Simulation summary

When wz-GaN:Ca,Hf with 16.7% Ca and 16.7% Hf as percentages of all cation sites ((0001) film at +2% biaxial strain, one quasi-random Ga32Ca8Hf8N48 cell, uniform polarization reversal through the layered hexagonal structure) is calculated with r2SCAN+rVV10 (remark: this method missed its lab check; real films switch at far lower fields), the intrinsic coercive field for forward switching, from the steepest slope of the energy path is 21.5 MV/cm and the E$_c$,int from the path's maximum slope, backward direction is 21.6 MV/cm. We ran r2SCAN on polar orthorhombic (Pca21) Hf0.5Zr0.5O2 with La on 6.25% of the cation sites and W on 3.12% of the cation sites (stress-free, one quasi-random Zr15Hf14La2WO64 cell, uniform polarization reversal with oxygen crossing the cation planes, through Pbcm) (remark: the same calculation in r2SCAN+rVV10 missed its lab check; real films switch at far lower fields) and found that its intrinsic coercive field for forward switching, from the steepest slope of the energy path is 16.4 MV/cm and its E$_c$,int from the path's maximum slope, backward direction is 16.3 MV/cm. When polar orthorhombic (Pca21) HfO$_2$ with Er on 6.25% of the cation sites and compensating vacancies on 1.56% of the O sites ((111) film at +2% biaxial strain, one quasi-random Hf30Er2O63 cell, uniform polarization reversal with oxygen crossing the cation planes, through Pbcm) is calculated with PBEsol (remark: the same calculation in r2SCAN+rVV10 missed its lab check; real films switch at far lower fields), the intrinsic coercive field for forward switching, from the steepest slope of the energy path is 20.4 MV/cm and the E$_c$,int from the path's maximum slope, backward direction is 19.3 MV/cm. We ran LDA on polar orthorhombic (Pca21) HfO$_2$ with Gd on 6.25% of the cation sites and compensating vacancies on 1.56% of the O sites ((111) film at -2% biaxial strain, one quasi-random Hf30Gd2O63 cell, uniform polarization reversal with the polar and spacer layers swapping roles) (remark: the same calculation in r2SCAN+rVV10 missed its lab check; real films switch at far lower fields) and found that its intrinsic coercive field for forward switching, from the steepest slope of the energy path is 7.7 MV/cm and its E$_c$,int from the path's maximum slope, backward direction is 9.0 MV/cm.